r2SCAN+SOC predicts that SrCu2Ga (space group R-3m, No. 166) (r2SCAN-relaxed structure) has a mean Fermi velocity of 8.58 ×10⁵ m/s. r2SCAN-D4//PBE0-D3(BJ) predicts that the gas-phase reaction Si2H6 → SiH(SiH3) + H2 (remark: the program warned about an electronic state) has a reaction enthalpy at 298 K of 247.2 kJ/mol. PBEsol gives TiP-type zirconium monoarsenide (r2SCAN-relaxed structure) a ballistic conductance per area (across the (0001) plane) of 0.215 ×10¹⁵ S/m², a ballistic conductance per area (across the (10-10) plane) of 0.284 ×10¹⁵ S/m², a ballistic conductance per area (across the (11-20) plane) of 0.289 ×10¹⁵ S/m² and a ballistic conductance per area (across the (10-11) plane) of 0.281 ×10¹⁵ S/m². LAK + Landauer transport predicts that the asymmetric 33.6° grain boundary (-2 -13 5)/(-3 -3 2) (Σ33) in CsCl-type OsAl (remark: the same calculation in r2SCAN missed its lab check on pure metals' clean boundaries; a form of nearly equal energy has another resistance) has a specific resistance of 1.29 fΩ m², a mean electron reflection probability (incident from the (-2 -13 5) grain) of 62.4 %, a mean electron reflection probability (incident from the (-3 -3 2) grain) of 64.0 % and a Landauer conductance per area of 0.4894 ×10¹⁵ S/m². CCSD(T)//PBE0-D3(BJ) gives the gas-phase reaction SiMe3Br → SiMe2Br + Me a bond dissociation enthalpy at 298 K of 384.3 kJ/mol. r2SCAN gives the recoil ejection of MoO6S from the surface of monolayer of MoS2, then modified (added O: 5.7 per nm²) (T = 0 K, supercell area 1.40 nm², outward normal recoil of the whole MoO6S species, with its Mo atom 2.66 Å deeper than the topmost atom and 1 Mo–O bond to the surface) (remark: not checked against measurements) a frozen-atom removal energy (to take neutral MoO6S far away with every atom frozen) of 2.95 eV. rev-vdW-DF2//r2SCAN+rVV10 gives the etch step *MoF3 + *F → MoF4(g) (the Mo is an adatom, and takes F from the terrace) on Mo(110) with 0.9 F per nm² on its terrace (1.12 nm² cell) (remark: not checked against measurements; its electronic state is in doubt; the open-shell product is less sure; the path was followed in a higher electronic state) a desorption energy of the gaseous product of 3.97 eV. optB88-vdW//r2SCAN+rVV10 gives the reaction Ru(C6H6)(chd) → Ru(C6H6)* + chd (Ru(C6H6)(chd) = (benzene)(1,3-cyclohexadiene)ruthenium) on Si(100)-(2×1), with one H on each dimer atom (1.18 nm² cell) (remark: r2SCAN+rVV10 missed its lab check on barriers; a lower path may exist; from a constrained structure, not a true saddle; the products lie above the transition state) an activation barrier (from the adsorbed state) of 1.50 eV and a transition-state energy (relative to the separated reactants) of 0.77 eV. HSE06 on r2SCAN geometries predicts that the 24 In atoms in indium gallium oxide (amorphous, 1 In per 2 Ga) (defect-free quenched configuration #1) (remark: such values missed their lab check, which had only other elements; a learned potential made the glass) has a mean size of the quadrupole coupling C_Q of ¹¹⁵In (over all) of 243 MHz, a mean size of the quadrupole coupling C_Q of ¹¹⁵In (over the 10 bonded to 5 O) of 255 MHz and a mean size of the quadrupole coupling C_Q of ¹¹⁵In (over the 11 bonded to 6 O) of 236 MHz. transition-state theory on rev-vdW-DF2//r2SCAN+rVV10 (no better than guessing on published processes) predicts that the initial uptake of tricarbonyl(trimethylenemethane)ruthenium after the inhibitor acetylacetone (enol) (100 Pa; a full layer wherever it stays) on bare Ru(0001) against SiOCH (modelled by methylated amorphous SiO2 with 2.8 Si-CH3 and 1.4 OH per nm²) (partial pressure of the precursor: 10 Pa) (remark: this method missed its lab check on sticking probabilities; first steps on ideal surfaces, not a film's selectivity; one patch of a glass that a learned potential made; the slab may have a lower form; this approach missed its lab check on selectivity; uptake on Ru(0001) is rough; uptake on SiOCH may be too low) has a log10 of the uptake rate on Ru(0001) over that on SiOCH (150 °C) of -0.1. LAK ΔSCF on r2SCAN geometries gives an O atom (neighbours Ga at 1.90 Å (which has 3 O), Ga at 1.90 Å (4 O), Zn at 2.01 Å (4 O); 2.37 Å from the defect) at an O vacancy (charge 0; the missing O was bonded to 1 Ga and 3 Zn; nearest metals Zn at 2.1 Å, Zn at 2.1 Å, Zn at 2.5 Å, Ga at 2.6 Å and Ga at 3.1 Å) in non-crystalline In–Ga–Zn oxide with [In]:[Ga]:[Zn] = 1:3:6 (remark: not checked against measurements; a learned potential made the glass) a core-level O 1s binding-energy shift (relative to its element's mean in the defect-free film) of 0.46 eV. r2SCAN predicts that a-InGaZnO4:O_i (at a site where it rests at charge 0 as a peroxide ion, with O bonded to Ga at 2.05 Å, and O bonded to In at 2.15 Å, In at 2.21 Å, In at 2.65 Å) (remark: a learned potential made the glass; not checked against measurements, and a related check on crystals missed; a single hole may be bound too weakly; one site in one model) has a transition level below conduction band (0/-1) of 0.55 eV, a transition level below conduction band (-1/-2) of 0.64 eV, a transition level above valence band (0/-1) of 0.84 eV and a transition level above valence band (-1/-2) of 0.75 eV.